Q: What does HSE06 hybrid DFT give for BaScAgS2Se(110) (Cmcm) (3.8 Å film)?
A: The theoretical minimum direct band gap is 1.979 eV.